LAK gives scandium indium oxide (ScInO3) in R3c, No. 161 an average electron effective mass of 0.41 m_0.